Simulation summary

the GaIrTh (11-21) surface (space group P-62m) was studied in r²SCAN, where its surface energy equals 1.38 J/m2.

The (010) surface of LiMg14AlO16 (space group Pmmm) was studied in r²SCAN, where its surface energy equals 1.06 J/m2.

the AlBCaO₄ (0 1 0) surface (space group Ccc2) was studied in r²SCAN, where its surface energy equals 0.44 J/m2.

the In₇Te₁₀ (10-10) surface (space group R32) was studied in r²SCAN (remark: perhaps lowered by a distortion), where its surface energy equals 0.24 J/m2.

Within r²SCAN, the CaMgS₂ (11-20) surface (space group P3m1) is found to have a surface energy of 0.60 J/m2.

the AgGeP₃Si (0 0 1) surface (space group Cm) was studied in r²SCAN, where its surface energy equals 0.67 J/m2.

the Sb₈Te₉ (10-11) surface (space group R-3m) was studied in r²SCAN (remark: perhaps lowered by a distortion), where its surface energy equals 0.27 J/m2.

Within r²SCAN, the Al₃Zr₄ (20-21) surface (space group P6/mmm) is found to have a surface energy of 1.96 J/m2.

The (001) surface of La16CuSi11 (space group P-4) was studied in r²SCAN, where its surface energy equals 0.89 J/m2.

the Ca₃Cu₄Sn₄ (0 0 1) surface (space group Immm) was studied in r²SCAN, where its surface energy equals 0.83 J/m2.

Within r²SCAN+rVV10, the (20-23) surface of CaIn2 (space group P63/mmc) is found to have a surface energy of 0.99 J/m2.

The (001) surface of CsCuO (space group I4/mmm) was studied in r²SCAN, where its surface energy equals 0.26 J/m2.